Formula & Symmetry & System & Functional & Remark & Result \\
\hline
alpha-Al2O3 & R-3c & C on O's site next to C on O's site, charge +1, spin 1/2, about C1 symmetry, nucleus: Al with 5 O at 1.86 to 1.97 Å and 1 C at 2.04 Å, 2.78 Å from the atom with the most spin & DD-PBE0 on HSE06 geometries & the sign means little, as η is near 1 & ²⁷Al quadrupolar coupling constant 3.62 MHz \\
zircon-type ZrSiO4 & - & Al_Si-Al_Si complex, charge -1, spin 1/2, about Cs symmetry, nucleus: Al with 4 O at 1.70 to 1.81 Å, part of the defect, 1.81 Å from the atom with the most spin & hybrid DFT (HSE06) & this charge is never the stable one; the sign means little, as η is near 1 & ²⁷Al quadrupolar coupling constant 13.2 MHz; EFG asymmetry parameter η 0.91 \\
wurtzite aluminum nitride & P63mc & Tc_Al defect, charge -1, spin 5/2, about C3v symmetry, nucleus: Al with 4 N at 1.85 to 1.90 Å, 3.07 Å from the atom with the most spin, mean of 3 alike & r2SCAN on HSE06 geometries & - & ²⁷Al quadrupolar coupling constant -3.70 MHz; atomic spin population (Voronoi partitioning) 0.021 electrons \\